DD-PBE0 on HSE06 geometries predicts that Li on Zr's site in monoclinic ZrO2 in P21/c (charge -2, spin 1/2, about C1 symmetry, nucleus: O with 2 Zr at 1.96 to 1.99 Å and 1 Li at 2.15 Å, 2.82 Å from the atom with the most spin) (remark: this charge is never the stable one) has an a_iso(¹⁷O) of -3.09 MHz, an anisotropic part b of the ¹⁷O hyperfine interaction (A∥ = a_iso + 2b) of -3.59 MHz, an electric quadrupole interaction constant eQV_zz/h of O-17 of 1.22 MHz and a site spin magnetisation (Voronoi-cell integration) of 0.019 electrons.

DD-PBE0 on HSE06 geometries predicts that the W_Ge defect in rutile GeO2 (charge +1, spin 1/2, about D2h symmetry, nucleus: O with 3 Ge at 1.85 to 1.92 Å, 4.51 Å from the atom with the most spin, mean of 4 alike) has an a_iso(¹⁷O) of -1.37 MHz, an anisotropic part b of the ¹⁷O hyperfine interaction (A∥ = a_iso + 2b) of -0.51 MHz, an electric quadrupole interaction constant eQV_zz/h of O-17 of 7.88 MHz and a site spin magnetisation (Voronoi-cell integration) of 0.002 electrons.

r²SCAN on HSE06 geometries gives Sr on Hf's site next to Sr on Hf's site in HfO2 in Pca21 (charge 0, spin 1, about C1 symmetry, nucleus: O with 1 O at 2.07 Å, 2 Hf at 2.10 to 2.11 Å and 1 Sr at 2.32 Å, with the most spin) (remark: the electron may be partly the host's own; in a test radical the isotropic part was over 25% off the all-electron value) an a_iso(¹⁷O) of -44.6 MHz and an anisotropic part b of the ¹⁷O hyperfine interaction (A∥ = a_iso + 2b) of -46.8 MHz.

DD-PBE0 on HSE06 geometries gives Ca on Ga's site next to Zn on Ga's site in beta-Ga2O3 in C2/m (charge -1, spin 1/2, on the Ga site with 4 O at a mean 1.84 Å and the Ga site with 6 O at a mean 2.00 Å, about C1 symmetry, nucleus: O with 3 Ga at 1.87 to 2.00 Å, 2.5 Å from the atom with the most spin) an a_iso(¹⁷O) of -34.1 MHz, an anisotropic part b of the ¹⁷O hyperfine interaction (A∥ = a_iso + 2b) of -21.2 MHz, an electric quadrupole interaction constant eQV_zz/h of O-17 of 3.61 MHz and a site spin magnetisation (Voronoi-cell integration) of 0.120 electrons.

DD-PBE0 on HSE06 geometries gives the Hf_Y–Va_O center in C-type Y2O3 (charge 0, spin 1/2, on the Y site with 6 O at a mean 2.28 Å, about C1 symmetry, nucleus: O with 4 Y at 2.23 to 2.31 Å, 2.31 Å from the atom with the most spin) an a_iso(¹⁷O) of -12.5 MHz, an anisotropic part b of the ¹⁷O hyperfine interaction (A∥ = a_iso + 2b) of -3.22 MHz, an electric quadrupole interaction constant eQV_zz/h of O-17 of -1.10 MHz and a site spin magnetisation (Voronoi-cell integration) of 0.062 electrons.

HSE06 hybrid DFT gives the Rh_Hf defect in HfZrO4 in Pc, No. 7 (polar orthorhombic phase, Hf and Zr in alternate (001) planes, charge 0, spin 1/2, about C1 symmetry, nucleus: O with 1 Rh at 1.98 Å, 1 Zr at 2.21 Å and 1 Hf at 2.22 Å, 1.98 Å from the atom with the most spin) an a_iso(¹⁷O) of -9.00 MHz, an anisotropic part b of the ¹⁷O hyperfine interaction (A∥ = a_iso + 2b) of -17.5 MHz, an electric quadrupole interaction constant eQV_zz/h of O-17 of -5.88 MHz, an asymmetry parameter of the electric-field-gradient (EFG) tensor of 0.70, a site spin magnetisation (Voronoi-cell integration) of 0.097 electrons and a net s-electron spin within the atom's projector augmented-wave sphere of 0.002 electrons.

HSE06 hybrid DFT predicts that the Cl_O–Zr_Al center in α-Al2O3 (charge +1, spin 1/2, about C1 symmetry, nucleus: O with 3 Al at 1.80 to 1.96 Å and 1 Zr at 2.02 Å, 2.02 Å from the atom with the most spin) has an a_iso(¹⁷O) of 0.31 MHz, an anisotropic part b of the ¹⁷O hyperfine interaction (A∥ = a_iso + 2b) of -6.13 MHz, an electric quadrupole interaction constant eQV_zz/h of O-17 of 2.25 MHz, an asymmetry parameter of the electric-field-gradient (EFG) tensor of 0.39, a site spin magnetisation (Voronoi-cell integration) of 0.060 electrons and an integrated p spin density inside the atomic PAW sphere of 0.016 electrons.

HSE06 hybrid DFT gives Al on Mg's site next to B on Mg's site in MgO in Fm-3m (charge +1, spin 1/2, about Cs symmetry, nucleus: O with 5 Mg at 1.96 to 2.05 Å, 2.76 Å from the atom with the most spin) an a_iso(¹⁷O) of -41.4 MHz, an anisotropic part b of the ¹⁷O hyperfine interaction (A∥ = a_iso + 2b) of -4.53 MHz, an electric quadrupole interaction constant eQV_zz/h of O-17 of 1.60 MHz, an asymmetry parameter of the electric-field-gradient (EFG) tensor of 0.18, a site spin magnetisation (Voronoi-cell integration) of 0.040 electrons and a net s-electron spin within the atom's projector augmented-wave sphere of 0.005 electrons.

HSE06 hybrid DFT gives the Ge_La–Si_La center in hexagonal La2O3 in P-3m1, No. 164 (charge +1, spin 1/2, about C1 symmetry, nucleus: O with 5 La at 2.42 to 2.81 Å, 3.3 Å from the atom with the most spin, mean of 2 alike) (remark: this charge is never the stable one) an a_iso(¹⁷O) of -10.8 MHz, an anisotropic part b of the ¹⁷O hyperfine interaction (A∥ = a_iso + 2b) of -3.97 MHz, an electric quadrupole interaction constant eQV_zz/h of O-17 of 1.23 MHz, an asymmetry parameter of the electric-field-gradient (EFG) tensor of 0.14, a site spin magnetisation (Voronoi-cell integration) of 0.032 electrons and a net s-electron spin within the atom's projector augmented-wave sphere of 0.001 electrons.

PBEsol on HSE06 geometries predicts that the B_Si–H_i center in hafnon (HfSiO4) (charge +1, spin 1/2, about C1 symmetry, nucleus: O with 1 Si at 1.63 Å and 2 Hf at 2.09 to 2.33 Å, 2.87 Å from the atom with the most spin) has an a_iso(¹⁷O) of -2.73 MHz, an anisotropic part b of the ¹⁷O hyperfine interaction (A∥ = a_iso + 2b) of -4.31 MHz and a site spin magnetisation (Voronoi-cell integration) of 0.026 electrons.

DD-PBE0 on HSE06 geometries gives Ru on Ti's site in rutile TiO2 in P42/mnm (charge 0, spin 1, about D2h symmetry, nucleus: O with 3 Ti at 1.95 to 1.98 Å, 4.08 Å from the atom with the most spin, mean of 8 alike) an a_iso(¹⁷O) of -0.25 MHz, an anisotropic part b of the ¹⁷O hyperfine interaction (A∥ = a_iso + 2b) of -0.33 MHz, an electric quadrupole interaction constant eQV_zz/h of O-17 of 1.45 MHz and a site spin magnetisation (Voronoi-cell integration) of 0.003 electrons.

DD-PBE0 on HSE06 geometries predicts that the Re_Zn defect in wurtzite ZnO in P6_3mc, No. 186 (charge +3, spin 1, about C3v symmetry, nucleus: O with 4 Zn at 1.90 to 2.00 Å, 4.36 Å from the atom with the most spin, mean of 6 alike) has an a_iso(¹⁷O) of -1.10 MHz, an anisotropic part b of the ¹⁷O hyperfine interaction (A∥ = a_iso + 2b) of -0.36 MHz, an electric quadrupole interaction constant eQV_zz/h of O-17 of -0.83 MHz and a site spin magnetisation (Voronoi-cell integration) of 0.003 electrons.